compound, system, theory, partitioning energy (bulk In0.5Al0.5P minus bulk In0.5Ga0.5P) [eV]
Cl as an interstitial at the interface of In0.5Al0.5P on In0.5Ga0.5P(001), 1.55×10¹⁴ per cm², r2SCAN meta-GGA, -0.11